Crystal & Symmetry & Case & Method & Remark & Result \\
\hline
Y2MnPt3Ga4 & P-4m2 & - & GGA-PBEsol & - & average DOS within approximately ±0.4 eV of the Fermi level 0.578 states/eV per atom; near-E$_{F}$ spin polarization -10.51 %; largest atomic spin magnetic moment 2.917 Bohr magnetons \\
Ca₂LaRuO₆ & R3̄, #148 & rhenium substituting for ruthenium, substitution level 1/4 & r²SCAN & doubtful & unit-cell edge length a 5.925 Å; c-axis length 13.91 Å; average of the 6 shortest interatomic distances from the doping site 1.941 Å; atomic volume change ΔΩ/Ω$_{0}$ 0.215 % \\